DFT results

rutile SnO2 in P42/mnm, Mg on Sn's site
functional: HSE
zero phonon line (electron capture at charge -1): 1.61 eV
relaxation energy (electron capture at charge -1): 1.29 eV
mean phonon energy (electron capture at charge -1): 50 meV
lower bound on the Huang Rhys factor (electron capture at charge -1): 25.9
classical barrier to nonradiative capture (electron capture at charge -1): 0.02 eV

RP-phase Sr3Ti2O7 co-doped with 2 La at the Sr site and 2 Al at the Ti site per 2 f.u., lowest arrangement found, stress-free, space group Cmcm, the ideal Ruddlesden-Popper cell's axes a ≤ b
functional: PBEsol on r2SCAN+rVV10 geometries
remark: this method missed its lab check
optical permittivity along a: 4.88
optical permittivity along b: 4.88
optical permittivity along c: 4.68